Si3N4 with an overlayer of SiO2, O atom (bonded to 2 Si at 1.61 to 1.67 Å with an angle of 125°; 2.3 Å from the defect's centre; 0.8 Å into the amorphous Si3N4 from the interface) at a Si dangling bond (backed by two N and one O) with added Cl (charge 0; 0.1 Å into the amorphous SiO2 from the interface) in a stack | r2SCAN ΔSCF on HSE06 geometries (remark: atoms' shifts narrowly missed their lab check; one small model of the interface) | XPS binding-energy shift of O 1s from the same atom's defect-free value: 0.29 eV
hydroxylated α-cristobalite SiO2(101) (single silanols, 4.9 OH/nm²), O atom (in C2H8AlHfO3; bonded to H and Hf; accepting an H bond from O) of the adsorbed product of the step Hf-O-H* + AlMe3 → Hf-O-AlMe2* + CH4 (earlier: HfCl4 binds at O-H and loses Cl as HCl, then H2O replaces the grafted group's Cl with OH, releasing HCl (three times)), adsorbate coverage of 0.61 per nm² | PBEsol ΔSCF on r2SCAN+rVV10 geometries (remark: not checked against measurements; the product may have lower forms) | O 1s chemical shift referenced to the oxygen atom bonded to 2 H in the free H2O molecule: -1.95 eV
a-HfO2-coated WS2 monolayer, O atom (bonded to 1 H at 0.97 Å and 3 Hf at 2.42 to 2.49 Å; 1.8 Å into the amorphous HfO2 from the interface) in a stack | r2SCAN ΔSCF on HSE06+D3(BJ) geometries (remark: atoms' shifts narrowly missed their lab check; one small model of the interface) | ΔE_B(O 1s) referenced to the average line position inside the a-HfO2 layer: 1.84 eV
Si(110)–SiO2 interface, O atom (bonded to 1 H at 0.97 Å and 2 Si at 1.74 to 1.87 Å; bonded to the added H; 1.0 Å into the amorphous SiO2 from the interface) at interstitial H (charge +1; 1.2 Å into the amorphous SiO2 from the interface) in a stack | HSE06 ΔSCF (remark: atoms' shifts narrowly missed their lab check; one small model of the interface) | XPS binding-energy shift of O 1s from the same atom's defect-free value: 3.46 eV
bixbyite indium oxide, Hf–O defect pair (Hf_In–O_i), charge +1, on the In site with 6 O at 2.13 to 2.23 Å, atom: O with 1 O at 1.48 Å, 1 Hf at 2.08 Å and 1 In at 2.13 Å, part of the defect | r2SCAN ΔSCF (remark: such values missed their lab check) | O 1s core-level shift relative to the perfect crystal: 2.61 eV | O 1s initial-state CLS vs. defect-free bulk: 2.14 eV | screening contribution to the O 1s binding-energy shift with respect to the pristine crystal: 0.47 eV
non-crystalline HfO2 layer over a non-crystalline Al2O3 underlayer, O atom (bonded to 1 Al at 1.74 Å and 2 Hf at 2.07 to 2.12 Å; 2.3 Å from the defect's centre; 0.5 Å into the amorphous Al2O3 from the interface) at an O vacancy (charge 0; 1.9 Å into the amorphous Al2O3 from the interface) in a stack | HSE06 ΔSCF (remark: atoms' shifts narrowly missed their lab check; one small model of the interface; the band offset between the layers probably has the wrong sign) | O 1s BE shift (reference: mean peak position inside the amorphous HfO2, defect absent): 0.64 eV
baddeleyite-type hafnium oxide, vacancy–H defect pair (v_Hf–H_i), charge -1, atom: O with 1 O at 1.48 Å and 2 Hf at 2.14 to 2.15 Å, 2.1 Å from the defect | PBEsol ΔSCF on r2SCAN geometries (remark: such values missed their lab check) | O 1s XPS chemical shift vs. the equivalent site in the defect-free crystal: 1.88 eV | O 1s BE shift referenced to the mean over O sites in the pristine host: 1.64 eV
InGaZnO4 (amorphous, quench rate = 270 K/ps), O atom (neighbours Ga at 1.88 Å (which has 3 O), Zn at 2.07 Å (4 O), In at 2.34 Å (6 O), In at 2.39 Å (5 O); 2.88 Å from the defect) at an O vacancy holding one H (charge +1; as H on metal; the missing O was bonded to 1 In and 2 Ga; nearest metals Ga at 1.8 Å, Ga at 2.0 Å, In at 2.5 Å, In at 3.2 Å and Zn at 3.2 Å) | r2SCAN ΔSCF (remark: not checked against measurements; a learned potential made the glass; includes a lasting rearrangement of the glass; without the cell's charged background, about 0.2 eV higher per unit of positive charge) | O 1s binding energy relative to the average for oxygen in the defect-free film: 0.47 eV
amorphous Ga-Zn oxide (Ga:Zn = 2:1), O atom (of a hydroxyl; neighbours Ga at 1.90 Å (which has 4 O), Zn at 1.99 Å (4 O), Zn at 2.19 Å (4 O); H at 1.005 Å; 1.01 Å from the defect) at interstitial H (charge -1; as a hydroxyl; nearest metals Ga at 2.4 Å, Zn at 2.4 Å, Ga at 2.7 Å, Ga at 2.9 Å and Ga at 2.9 Å) | LAK ΔSCF on r2SCAN geometries (remark: a learned potential made the glass; metals trap two of the electrons, and in HSE06 such forms are almost never as stable as charge +1; includes a lasting rearrangement of the glass; without the cell's charged background, about 0.2 eV higher per unit of positive charge) | O 1s binding energy relative to the average for oxygen in the defect-free film: 1.64 eV
wurtzite ZnO (P63mc), In on Zn's site next to a vacancy of Zn, charge -1, atom: O with 2 Zn at 1.91 Å and 1 In at 1.99 Å, 2.0 Å from the defect | HSE06 ΔSCF on r2SCAN geometries (remark: such values missed their lab check) | O 1s core-level shift relative to the perfect crystal: -0.92 eV
TiN(001)/a-HfO2/TiN(001) MIM structure, O atom (bonded to 1 Ti at 2.23 Å and 4 Hf at 2.27 to 2.52 Å; 2.2 Å into the amorphous HfO2 from the electrode's outer plane) in a stack | r2SCAN ΔSCF (remark: atoms' shifts narrowly missed their lab check; one small model of the interface; the stack has a lower, rebuilt form; the shift's zero is unsure by a few tenths of an eV) | core-level shift (CLS) of O 1s from its mean binding energy in amorphous HfO2 between 3 and 5.5 Å from the metal: -0.09 eV
SiO2 on (001)-oriented Si0.75Ge0.25 strained to match the silicon lattice, O atom (bonded to 2 Si at 1.63 to 1.64 Å with an angle of 132°; 2.5 Å from the defect's centre; 2.8 Å into the amorphous SiO2 from the interface) at an O vacancy (charge 0; 2.7 Å into the amorphous SiO2 from the interface) in a stack | HSE06 ΔSCF (remark: atoms' shifts narrowly missed their lab check; one small model of the interface; the alloy is an ordered stand-in) | O 1s BE shift (reference: mean peak position inside the amorphous SiO2, defect absent): -0.48 eV
a-InGaZnO (In:Ga:Zn = 4:2:3), O atom (neighbours Ga at 1.93 Å (which has 3 O), Ga at 1.96 Å (4 O), Zn at 1.99 Å (4 O), In at 2.26 Å (5 O); 2.81 Å from the defect) at an O vacancy holding one H (charge +1; as H on metal; the missing O was bonded to 1 In, 1 Ga and 2 Zn; nearest metals Ga at 1.7 Å, Zn at 2.1 Å, In at 2.5 Å, Zn at 2.8 Å and Zn at 3.5 Å) | LAK ΔSCF on r2SCAN geometries (remark: not checked against measurements; a learned potential made the glass; without the cell's charged background, about 0.2 eV higher per unit of positive charge) | O 1s binding energy relative to the average for oxygen in the defect-free film: 0.75 eV
a-InGaZnO (In:Ga:Zn = 1:1:2), O atom (neighbours Ga at 1.84 Å (which has 4 O), Zn at 1.95 Å (4 O), Zn at 1.95 Å (4 O), Zn at 2.41 Å (4 O); 2.58 Å from the defect) at an O vacancy holding one H (charge +1; as H on metal; the missing O was bonded to 1 In and 2 Zn; nearest metals Zn at 1.8 Å, Zn at 1.9 Å, In at 2.8 Å, Zn at 2.8 Å and Zn at 3.3 Å) | r2SCAN ΔSCF (remark: not checked against measurements; a learned potential made the glass; without the cell's charged background, about 0.2 eV higher per unit of positive charge) | O 1s binding energy relative to the average for oxygen in the defect-free film: 0.47 eV
4H-silicon carbide (#186), Ge–O defect pair (Ge_Si–O_C), 4H polytype, charge 0, on the Si site with 4 C at 1.89 to 1.90 Å and the C site with 4 Si at 1.89 Å, atom: O with 2 Si at 1.68 Å, part of the defect | r2SCAN ΔSCF (remark: such values missed their lab check) | O 1s core-level shift with respect to O_C in the +2 charge state: -2.76 eV | initial-state component of the O 1s XPS chemical shift, referenced to oxygen substituting for carbon in the +2 charge state: -3.26 eV | core-hole screening contribution to the O 1s binding-energy shift with respect to substitutional O_C with charge +2: 0.50 eV
cubic Y2O3 (Ia-3), interstitial H next to interstitial O, charge +1, atom: O with 1 H at 0.99 Å, 4 Y at 2.37 to 2.81 Å and 1 O at 2.72 Å, 1.0 Å from the defect | HSE06 ΔSCF on r2SCAN geometries (remark: such values missed their lab check) | O 1s core-level shift relative to the perfect crystal: 2.70 eV
W(110) (clean surface), O atom (bonded to C, and to W of the surface) of intact adsorbed CO2, adsorbate coverage of 0.88 per nm² | PBEsol ΔSCF on r2SCAN+rVV10 geometries (remark: not checked against measurements; at best metastable, as a reacted form is lower) | chemical shift of the oxygen 1s binding energy relative to oxygen bonded to carbon in CO2 vapour, corrected by adding the work function of the adsorbate-free surface: -5.63 eV
a-InGaZnO (In:Ga:Zn = 3:1:2), O atom (of a hydroxyl; neighbours Zn at 2.05 Å (which has 4 O), In at 2.39 Å (4 O), In at 2.64 Å (6 O); H at 0.977 Å; 0.98 Å from the defect) at interstitial H (charge -1; as a hydroxyl; nearest metals Zn at 2.3 Å, Zn at 2.5 Å, In at 2.6 Å, In at 2.6 Å and In at 2.9 Å) | r2SCAN ΔSCF (remark: a learned potential made the glass; it may ionize in a larger cell; metals trap two of the electrons, and in HSE06 such forms are almost never as stable as charge +1; without the cell's charged background, about 0.2 eV higher per unit of positive charge) | O 1s binding energy relative to the average for oxygen in the defect-free film: 0.76 eV
amorphous oxide of In and Zn in the atomic ratio 2:1, O atom (of those within 4 Å) whose 1s level changes most at an O vacancy (charge 0) | r2SCAN ΔSCF (remark: not checked against measurements; a learned potential made the glass; some sites may ionize in a larger cell) | O 1s XPS binding-energy shift from the element's mean in the defect-free film (5-site average): -0.08 eV | O 1s core-level binding energy shift relative to the O average in the defect-free film (minimum over 5 sites): -0.33 eV | highest O 1s core-level shift among 5 sites, relative to the mean O 1s binding energy of the defect-free film: 0.40 eV | 1-sigma scatter of the oxygen 1s core-electron binding energy shift (ΔCEBE) across 5 sites: 0.28 eV
amorphous oxide of In and Ga in the atomic ratio 1:1, O atom (neighbours Ga at 1.83 Å (which has 4 O), Ga at 1.92 Å (4 O), In at 2.12 Å (5 O); 3.94 Å from the defect) at an O vacancy (charge +2; the missing O was bonded to 1 In and 2 Ga; nearest metals Ga at 1.7 Å, Ga at 1.8 Å, In at 2.1 Å, Ga at 3.0 Å and Ga at 3.2 Å) | LAK ΔSCF on r2SCAN geometries (remark: not checked against measurements; a learned potential made the glass; without the cell's charged background, about 0.2 eV higher per unit of positive charge) | O 1s binding energy relative to the average for oxygen in the defect-free film: 0.57 eV
a-InGaZnO (In:Ga:Zn = 2:1:1), O atom (of those within 4 Å) whose 1s level changes most at interstitial H (charge -1) | HSE06 ΔSCF on r2SCAN geometries (remark: not checked against measurements; a learned potential made the glass; without the cell's charged background, about 0.2 eV higher per unit of positive charge; some sites include a lasting rearrangement of the glass; most sites probably have a lower form) | O 1s XPS binding-energy shift from the element's mean in the defect-free film (27-site average): -0.38 eV | O 1s core-level binding energy shift relative to the O average in the defect-free film (minimum over 27 sites): -0.97 eV | highest O 1s core-level shift among 27 sites, relative to the mean O 1s binding energy of the defect-free film: 0.54 eV | O 1s BE shift vs. the defect-free film's O mean (average of the 3 sites with 2 In, 1 Ga, and 1 Zn nearest neighbors): 0.08 eV | ΔBE(O 1s) vs. the defect-free film's O mean, avg. of the 5 sites bonded to 2 In + 1 Zn: -0.70 eV | ΔBE(O 1s) vs. the defect-free film's O mean, avg. of the 3 sites bonded to 2 In + 2 Zn: -0.73 eV
amorphous In-Ga oxide (In:Ga = 3:1), O atom (neighbours Ga at 1.86 Å (which has 3 O), In at 2.13 Å (5 O), In at 2.21 Å (5 O); 1.88 Å from the defect) at an O vacancy holding one H (charge -1; as H on metal; the missing O was bonded to 3 In and 1 Ga; nearest metals Ga at 1.3 Å, In at 1.7 Å, In at 2.6 Å, In at 2.6 Å and In at 3.7 Å) | HSE06 ΔSCF on r2SCAN geometries (remark: not checked against measurements; a learned potential made the glass; metals trap two of the electrons, and in HSE06 such forms are almost never as stable as charge +1; without the cell's charged background, about 0.2 eV higher per unit of positive charge) | O 1s binding energy relative to the average for oxygen in the defect-free film: -0.62 eV
amorphous oxide of Ga and Zn in the atomic ratio 1:2, O atom (neighbours Zn at 1.97 Å (which has 4 O), Zn at 1.99 Å (4 O), Ga at 2.06 Å (5 O), Zn at 2.11 Å (5 O); 2.62 Å from the defect) at an O vacancy (charge +2; the missing O was bonded to 4 Zn; nearest metals Zn at 2.2 Å, Zn at 2.6 Å, Zn at 3.0 Å, Ga at 3.1 Å and Zn at 3.2 Å) | LAK ΔSCF on r2SCAN geometries (remark: not checked against measurements; a learned potential made the glass; without the cell's charged background, about 0.2 eV higher per unit of positive charge) | O 1s binding energy relative to the average for oxygen in the defect-free film: -0.04 eV
a-InGaZnO (In:Ga:Zn = 3:1:1), O atom (neighbours Zn at 1.95 Å (which has 4 O), In at 2.11 Å (5 O), In at 2.15 Å (6 O), In at 2.20 Å (6 O); 2.27 Å from the defect) at an O vacancy holding one H (charge +1; as H on metal; the missing O was bonded to 1 In and 3 Zn; nearest metals Zn at 2.0 Å, Zn at 2.1 Å, Zn at 2.4 Å, In at 2.5 Å and In at 3.0 Å) | HSE06 ΔSCF on r2SCAN geometries (remark: not checked against measurements; a learned potential made the glass; without the cell's charged background, about 0.2 eV higher per unit of positive charge) | O 1s binding energy relative to the average for oxygen in the defect-free film: 0.44 eV
HfZrO4 (Pc), Ta on Hf's site, polar orthorhombic phase, Hf and Zr in alternate (001) planes, charge +1, atom: O with 1 Ta at 1.93 Å, 1 Hf at 2.22 Å and 1 Zr at 2.27 Å, 1.9 Å from the defect | HSE06 ΔSCF on r2SCAN geometries (remark: such values missed their lab check) | O 1s XPS chemical shift vs. the equivalent site in the defect-free crystal: 0.59 eV | O 1s BE shift referenced to the mean over O sites in the pristine host: 0.35 eV
a-InGaZnO (In:Ga:Zn = 1:2:1), O atom (neighbours In at 2.07 Å (which has 6 O), In at 2.09 Å (6 O), In at 2.12 Å (5 O)), sample 1, generated by quenching, no defect introduced | HSE06 ΔSCF on r2SCAN geometries (remark: not checked against measurements; a learned potential made the glass) | O 1s binding energy relative to the average for oxygen in the defect-free film: -0.86 eV
non-crystalline Al2O3 layer over a non-crystalline SiO2 underlayer, O atom (bonded to 4 Al at 1.80 to 2.25 Å; 4.6 Å from the defect's centre; 1.3 Å into the amorphous Al2O3 from the interface) at an O vacancy (charge 0; 0.5 Å into the amorphous SiO2 from the interface) in a stack | PBEsol ΔSCF on HSE06 geometries (remark: atoms' shifts narrowly missed their lab check; one small model of the interface) | XPS binding-energy shift of O 1s from the same atom's defect-free value: 0.10 eV | initial-state part of the defect-induced O 1s BE shift (same atom, with vs. without the defect): 0.09 eV | contribution of final-state screening to the oxygen 1s XPS shift compared with the same atom without the defect: 0.01 eV
Mo(110) with one threefold-site O atom per two top-layer Mo atoms (2×1 periodicity), O atom (bonded to H and C, and to 2 Mo of the surface) of intact adsorbed BuOH, adsorbate coverage of 0.89 per nm² | PBEsol ΔSCF on r2SCAN+rVV10 geometries (remark: not checked against measurements) | core-level O 1s binding-energy shift (relative to O bonded to H and C in gaseous BuOH, after adding the adsorbate-free surface's work function): 0.08 eV
Si(100)-p(2×2) (clean, buckled dimers), O atom (bonded to S, and to Si of the surface) of intact adsorbed SOCl2, adsorbate coverage of 0.85 per nm² | r2SCAN ΔSCF on r2SCAN+rVV10 geometries (remark: not checked against measurements; at best metastable, as a reacted form is lower; a bond of the surface opens; less sure, as electrons probably drifted into a level that the hole pulls down) | O 1s binding energy shift relative to O bonded to S in gas-phase SOCl2: -1.89 eV | final-state component ΔE_final of the O 1s shift from O bonded to S in SOCl2 gas: -2.45 eV
baddeleyite (zirconia), Cu on the Zr site (Cu_Zr), charge -3, atom: O with 2 Zr at 1.96 to 2.05 Å and 1 Cu at 1.97 Å, 2.0 Å from the defect | HSE06 ΔSCF on r2SCAN geometries (remark: such values missed their lab check) | O 1s XPS chemical shift vs. the equivalent site in the defect-free crystal: -0.93 eV | O 1s BE shift referenced to the mean over O sites in the pristine host: -1.18 eV
amorphous In-Ga-Zn oxide (In:Ga:Zn = 1:3:6), O atom (neighbours Ga at 1.84 Å (which has 4 O), Zn at 2.11 Å (4 O), Zn at 2.17 Å (4 O), In at 2.19 Å (5 O)), defect-free, quenched sample 1 | HSE06 ΔSCF on r2SCAN geometries (remark: not checked against measurements; a learned potential made the glass) | O 1s binding energy relative to the average for oxygen in the defect-free film: -0.02 eV
amorphous Al2O3 with a surface OH density of 7.2 nm⁻², O atom (bonded to O and Al of the surface) of reacted atomic O (turned into HO2 (with OH from the slab, on Al)), adsorbate coverage of 0.90 per nm² | r2SCAN ΔSCF on r2SCAN+rVV10 geometries (remark: not checked against measurements; one small patch, and a learned potential made the glass; the surface is metastable, as it has a lower form; other products may be lower; less sure, as electrons probably drifted into a level that the hole pulls down) | O 1s chemical shift referenced to the oxygen atom bonded to 2 H in the free H2O molecule: -2.57 eV | O 1s final-state shift (screening part only) vs. O bonded to 2 H in H2O(g): -2.56 eV